Within DFT-LDA, HfZr<sub>2</sub>C<sub>3</sub> (I4/mmm, No. 139) is found to have an E<sub>form</sub> of -0.98 eV/atom.
InAlO3 (R3m) was studied in PW91, where its single-crystal elastic constant C33 equals 303.5 GPa, its single-crystal elastic constant C44 equals 101.4 GPa, its polycrystalline Poisson's ratio ν (Hill average) equals 0.291, its longitudinal sound speed in the polycrystalline material equals 7.255 km/s, its transverse wave speed c<sub>T</sub> in a polycrystalline solid equals 3.938 km/s and its Debye temperature (elastic) equals 581.6 K.